## monoclinic BiCdO<sub>2</sub>Cl [P2<sub>1</sub>/m, monoclinic], +0.5% uniaxial strain along [001]
PBE+D3(BJ) results
largest Cl–ligand distance in the first coordination shell: 2.537 Å
mean lateral strain ε<sub>lat</sub>: -0.195 %

## AlCl3 [C2/m], -1% axial strain in the [010] direction
PBE+D3(BJ) results
largest Cl–ligand distance in the first coordination shell: 2.333 Å
mean lateral strain ε<sub>lat</sub>: 0.190 %

## BaPCl [Cc], -2% biaxial strain in the (001) plane
r2SCAN results
largest Cl–ligand distance in the first coordination shell: 2.249 Å
(001) out-of-plane strain: 1.812 %

## orthorhombic Ag<sub>5</sub>PS<sub>4</sub>Cl<sub>2</sub> [Amm2, orthorhombic]
PBE results
largest Cl–ligand distance in the first coordination shell: 2.676 Å

## orthorhombic Sc<sub>2</sub>PBr<sub>2</sub>Cl [Pmmm, orthorhombic], +1% biaxial strain in the (010) plane
PBE results
largest Cl–ligand distance in the first coordination shell: 2.616 Å
(010) out-of-plane strain: -0.268 %

## tetragonal AgLi<sub>3</sub>Cl<sub>3</sub>Br [I4mm, tetragonal]
PBE results
remark: doubtful
largest Cl–ligand distance in the first coordination shell: 2.893 Å

## ScTaSb2Cl2 [P2/m, #10], pressurized to 4 GPa
PBE+D3(BJ) results
largest Cl–ligand distance in the first coordination shell: 2.528 Å
volumetric strain: -7.671 %

## CrCl2 [Pnn2], -0.8% biaxial strain in the (001) plane
PBEsol results
largest Cl–ligand distance in the first coordination shell: 2.360 Å
(001) out-of-plane strain: 0.285 %

## monoclinic SnK<sub>2</sub>GeCl<sub>6</sub> [Pm, monoclinic], -1.5% biaxial strain in the (100) plane
r2SCAN results
largest Cl–ligand distance in the first coordination shell: 2.562 Å

## YLuCl6 [C2], +0.5% uniaxial strain along [100]
PBE+D3(BJ) results
largest Cl–ligand distance in the first coordination shell: 2.647 Å
mean lateral strain ε<sub>lat</sub>: -0.158 %

## orthorhombic SiAsCl [Ima2, orthorhombic]
PBE+D3(BJ) results
largest Cl–ligand distance in the first coordination shell: 2.351 Å

## RbK5Cl6 [C2/m], +0.75% biaxial strain in the (100) plane
PBEsol results
largest Cl–ligand distance in the first coordination shell: 3.222 Å
(100) out-of-plane strain: -0.808 %

## monoclinic FeOCl (iron oxychloride) [P2/c, monoclinic], +1% uniaxial strain along [100]
rev-vdW-DF2 results
largest Cl–ligand distance in the first coordination shell: 2.350 Å
mean lateral strain ε<sub>lat</sub>: -0.349 %

## orthorhombic ordered LiCl<sub>0.75</sub>Br<sub>0.25</sub> [Cmmm, orthorhombic], -3% uniaxial strain along [100]
PBE results
largest Cl–ligand distance in the first coordination shell: 2.650 Å
mean lateral strain ε<sub>lat</sub>: 0.727 %